With r2SCAN+rVV10, we obtain for MnSbSe4 in P2/m a ρλ along the worst axis of 51.5 ×10⁻¹⁶ Ω m² and a degree of spin polarization of the current of -2 %.
With r²SCAN, we obtain for Zr₂TiAg₂ in Cmmm a ρλ along the worst axis of 22.4 ×10⁻¹⁶ Ω m².
With r²SCAN, we obtain for NaEu3Ti4O12 in Pm a ρλ along the worst axis of 366 ×10⁻¹⁶ Ω m² and a degree of spin polarization of the current of 98 %.
With r²SCAN, we obtain for La₂In₂Ga in C2/m a ρλ along the worst axis of 42.8 ×10⁻¹⁶ Ω m².
Calculations on VIrSi in Pnma with r²SCAN yield a ρλ along the worst axis of 356 ×10⁻¹⁶ Ω m².
Calculations on CaMn₅P₃ in Cmcm with r²SCAN yield a ρλ along the worst axis of 46.3 ×10⁻¹⁶ Ω m² and a degree of spin polarization of the current of 17 %.
With r²SCAN, we obtain for MgAg₆Al₆ in P6/mmm a ρλ along the worst axis of 20.2 ×10⁻¹⁶ Ω m².
Calculations on TiVSi in Pnma with r²SCAN yield a ρλ along the worst axis of 24.5 ×10⁻¹⁶ Ω m².